ordered MgSe<sub>0.75</sub>S<sub>0.25</sub> in P6<sub>3</sub>/mmc, no. 194 was studied in r2SCAN+rVV10, where its incompressibility equals 57 GPa.
KNa<sub>8</sub>V<sub>3</sub>O<sub>3</sub>S<sub>9</sub> in P2<sub>1</sub>, no. 4 was studied in HSE06 hybrid DFT, where its theoretical bandgap equals 3.0 eV.
zinc-blende AlSb (carriers: holes) was studied in a thermal average over PBEsol's bands (fitted to HSE06's, with spin-orbit coupling), where its valence-band conductivity effective mass based on HSE06 bands equals 0.391 m_e.
Within r2SCAN+rVV10, the (01-1) facet of Tl<sub>2</sub>NiAs<sub>4</sub>Se<sub>8</sub> in P-1, no. 2 (nonmagnetic calculation) is found to have a surface energy of 0.3 J/m^2.
Hf<sub>2</sub>Te<sub>3</sub> in R3m, no. 160 was studied in r2SCAN+rVV10, where its magnetic moment per atom equals 0.0 Bohr magnetons per atom.
Within r2SCAN meta-GGA, half-Heusler ZrCoBi is found to have a shear modulus of 70 GPa and a modulus of elasticity of 178 GPa.
Within r2SCAN+rVV10, MgBe<sub>4</sub>S<sub>5</sub> in I-4, no. 82 is found to have an atomic volume of 16 Å³/atom.
Pd<sub>2</sub>Ga<sub>2</sub>Al in P-3m1, no. 164 was studied in G0W0@r2SCAN, where its inelastic lifetime τ of 2 eV electrons in the G0W0 approximation equals 15.6 fs, its mean free path for inelastic scattering of 2 eV electrons at the G0W0 level equals 10.6 nm, its mean free path for inelastic scattering of 5 eV electrons at the G0W0 level equals 3.6 nm, its inelastic lifetime τ of 2 eV holes in the G0W0 approximation equals 11.3 fs and its inelastic mean free path (IMFP) of 2 eV holes from G₀W₀ equals 6.7 nm.
Within r2SCAN+rVV10, TmAsS in Pnma (remark: 4f moments left out) is found to have a magnetic moment per atom of 0.0 Bohr magnetons per atom.
Bi<sub>2</sub>TeS<sub>2</sub> in R3m, no. 160 was studied in perturbation theory (r2SCAN), where its AMSET input high-frequency relative permittivity equals 15.0.
Within AMSET without the carriers' screening of phonons (r2SCAN's bands fitted to HSE06's, with spin-orbit coupling), Cu<sub>3</sub>Hg<sub>2</sub>Ga<sub>3</sub>Si<sub>4</sub>Te<sub>16</sub> in P-4, no. 81 (temperature: 600, bands: hse06, carriers: electrons, doping: 19) is found to have an electron mobility at 600 K (AMSET) of 83 cm² V⁻¹ s⁻¹, an AMSET electron mobility along the second-best axis at 600 K of 92 cm² V⁻¹ s⁻¹, a relative contribution of polar optical phonons to electron scattering in the pure crystal at 600 K of 93 %, a polar optical phonon scattering rate of electrons in the pure crystal at 600 K of 58.8 per ps, an AMSET carrier mobility at an n-type doping level of 10¹⁹ cm⁻³ and T = 600 K of 61 cm² V⁻¹ s⁻¹ and an electrical conductivity σ calculated with AMSET for 10¹⁹ cm⁻³ electron doping at 600 K of 97 S/cm.
Within r2SCAN meta-GGA, Hf<sub>6</sub>MoZn<sub>5</sub> in Cmmm, no. 65 is found to have a magnetic moment per atom of 0.0 Bohr magnetons per atom.